Simulation summary

crystal, system, functional, remark, result
clean silicon (100) surface with p(2×2) ordering of buckled dimers, "reaction PH2(tBu) → PH(tBu)* + H* (PH2(tBu) = (tert-butyl)phosphine), lateral cell area: 1.18 nm²", optB88-vdW//r2SCAN+rVV10, r2SCAN+rVV10 missed its lab check on barriers; a lower path may exist, activation barrier (from the adsorbed state) 0.53 eV; transition-state energy (relative to the separated reactants) -1.16 eV
amorphous SiO2 surface bearing 4.1 OH per square nanometer, "etch step (*O)3SiF + CH2F2(g) → (*O)2SiF2 + *OCH2F (CH2F2 breaking the Si-O back bond), Si site with initial bond lengths Si-F 1.58 Å and Si-O 1.60, 1.61, 1.63 Å, breaking the 1.63 Å bond, 1.45 nm² cell", r2SCAN+rVV10, "this method missed its lab check on barriers; a lower path may exist; one patch of a glass that a learned potential made; one site of one small amorphous model; the reference surface relaxed to a lower form; the surface is metastable, as it has a lower form", activation barrier (from the adsorbed state) 2.52 eV; transition-state energy (relative to the separated reactants) 2.10 eV; reverse barrier 3.47 eV; overall barrier (largest rise from any state to a later one) 2.52 eV
Si0.5Ge0.5(100)(2×1) with two H per dimer (one on each atom), "etch step (*Ge)(*Si)Si(OH)2 + H2O(g) → (*Ge)Si(OH)3 + *SiH (H2O breaking the Si-Si back bond; once the site has reacted with 1 H2O), at the Si that starts bonded to O at 1.64, O at 1.65, Si at 2.36 and Ge at 2.41 Å, whose 2.36 Å bond breaks, 1.22 nm² cell", HSE06-D3(BJ)//r2SCAN+rVV10 with a CCSD(T) cluster correction, r2SCAN+rVV10 missed its lab check on barriers; one random arrangement of the alloy, activation barrier (from the adsorbed state) 1.41 eV; transition-state energy (relative to the separated reactants) 0.99 eV; reverse barrier 1.93 eV
β-Si3N4(0001) surface with 6.0 NH2/nm² and 6.0 NH/nm², "reaction N-SiH3* + NH3 → N-SiH2(NH2)* + H2 (co-reactant's ligand exchange; following N-H* + SiH3(NiPr2) → N-SiH3* + HNiPr2; the grafted Si is bonded to one NH of the surface), 1.50 nm² slab cell", HSE06-D3(BJ)//r2SCAN+rVV10, r2SCAN+rVV10 missed its lab check on barriers, activation barrier (from the adsorbed state) 1.38 eV; transition-state energy (relative to the separated reactants) 1.12 eV; reverse barrier (from the adsorbed products) 1.62 eV